HSE06 run on bixbyite indium oxide, Hf_In–V_O center, 6-coordinate In site, mean In–O bond length 2.19 Å, spin-only moments 1 μB (charge +2) and 0 μB (charge +1) (remark: the pair isn't bound at some charges) finished: (2+/+) double donor level above the valence band = 2.37 eV, (2+/+) double donor level below the conduction band = 0.23 eV
r2SCAN run on cubic trimolybdenum silicide (Pm3̄n), vacancy-mediated potassium diffusion, substitutional on the Mo site, paired with V_Mo (remark: not checked against measurements; activation energies built on it missed their lab check) finished: energy barrier for migration parallel to [010] = 4.33 eV, upper limit on the migration energy for diffusion in all three dimensions = 4.87 eV, energy of the highest solute–vacancy exchange transition state above the lowest-energy solute–vacancy pair = 4.33 eV